Q: What does r²SCAN+rVV10 give for Cs2GeSe3 (110) [C2/m, monoclinic] (remark: perhaps lowered by a distortion)?
A: The surface energy is 0.23 J/m².

Q: What does r²SCAN+rVV10 give for Ti10Ga3Sb3 [P-62m, hexagonal]?
A: The volume is 17.4 Å³ per atom.

When MgSb2O4 (P42/mbc) is measured, the density is 5.09 g/cm³.
Q: What does r2SCAN give for MgSb2O4 [P42/mbc]?
A: The density is 5.11 g/cm³, the energy above competing phases is -53 meV/atom and the cohesive energy is 4.51 eV/atom.

Q: What does r2SCAN give for a neutral carbon monovacancy in V4SiC2 [Cmcm, orthorhombic] (C-rich conditions)?
A: The formation energy is 1.78 eV.

Q: What does r²SCANh give for CuPtAsS2 [Cmc21]?
A: The net magnetic moment is 0.00 μB per atom.

Task: estimate the r²SCAN+rVV10 result for NdCuOTe [P4/nmm, tetragonal].
Answer: volume 19.5 Å³ per atom

Q: What does r2SCAN give for Ti3RhN [Cmcm, orthorhombic]?
A: The shear modulus is 96 GPa and the Young's modulus is 248 GPa.

Q: What does PBEsol give for Sc2ZrCo [Pnma, orthorhombic]?
A: The density is 5.13 g/cm³, the energy above competing phases is 16 meV/atom and the states at Fermi level is 1.17 per eV per atom.